Calculated properties

* WCl5 adsorbed on amorphous HfO2 with 6.7 F per nm², coverage 0.84 per nm², intact: HSE06-D3//r2SCAN+rVV10 (remark: not checked against measurements; one small patch, and a learned potential made the glass; the surface is metastable, as it has a lower form; a bond of the surface opens) binding energy to the surface (negative if bound) -2.29 eV
* Ir (fcc) sigma-9 (114)[1-10] symmetric tilt boundary containing Cu, Γ = 1/1.25 atoms/nm²: RPBE (remark: the same calculation in r2SCAN missed its lab check) solute segregation energy to the lowest-energy site from a substitutional site in bulk Ir (negative if bound) -0.44 eV
* bare (111)-oriented Ag, band of the rock of CH3 bonded to N (the highest in wavenumber of 3 such; one mode per cell) at the reacting site after the step SiMe3(NMe2) → SiMe3* + NMe2*, slab model with a cell area of 1.2 nm²: rev-vdW-DF2 (remark: such values missed their lab check in r2SCAN+rVV10; the product may have lower forms) harmonic frequency 1167 cm-1
* amorphous indium-gallium oxide (1:5 In:Ga), O atom (bonded to 3 Ga; 2.51 Å from the defect) at an O vacancy holding two H (charge 0; as two H on metals; the missing O was bonded to 1 In and 2 Ga; nearest metals Ga at 1.6 Å, Ga at 2.1 Å, In at 2.4 Å, Ga at 3.2 Å and Ga at 3.6 Å): r2SCAN (remark: such values missed their lab check; a learned potential made the glass) NQCC C_Q for ¹⁷O 4.05 MHz, quadrupolar asymmetry 0.52
* amorphous HfO2 on amorphous InGaZnO4, added O atom (bonded to 1 Zn at 2.00 Å, 1 Hf at 2.07 Å and 1 In at 2.13 Å; 1.1 Å into the amorphous InGaZnO4 from the interface) at interstitial O (charge -2; 1.1 Å into the amorphous InGaZnO4 from the interface) in a stack: HSE06 ΔSCF (remark: atoms' shifts narrowly missed their lab check; one small model of the interface; includes a wider rearrangement of the stack; atoms move off their sites) O 1s XPS peak shift toward higher binding energy from the average position inside the amorphous InGaZnO4 before the defect is introduced -1.61 eV
* HfF4 (-111), ligand transfer F* + Hacac → acac* + HF, which hands acac to a top Hf atom (originally bonded to 6 F), in-plane supercell area: 1.78 nm2: HSE06-D3(BJ)//r2SCAN+rVV10 (remark: r2SCAN+rVV10 missed its lab check on barriers) energy barrier from the adsorbed state 0.94 eV, apparent activation barrier relative to the separated reactants -0.65 eV, ETS − E_products(ads) 0.60 eV
* the gas-phase ion-pair formation e⁻ + B(NH2)(NHtBu)2 → B(NHtBu)2⁺ + NH2⁻ + e⁻: r2SCAN-D4//ωB97X-D3(BJ) (remark: not checked against measurements) reaction threshold energy from thermochemistry at 0 K 9.22 eV
* adsorbate-free Ru (0001) facet, Zr atom (bonded to H, 3 N and C, and to 2 Ru of the surface) of intact adsorbed ZrCp(NMe2)3, surface coverage 0.99 nm⁻²: RPBE ΔSCF on r2SCAN+rVV10 geometries (remark: not checked against measurements; partly dissociated, with a bond stretched by over 18%; less sure for a transition metal in a compound) core-level Zr 3d5/2 binding-energy shift (relative to Zr bonded to 3 N and 5 C in gaseous ZrCp(NMe2)3, after adding the adsorbate-free surface's work function) -0.56 eV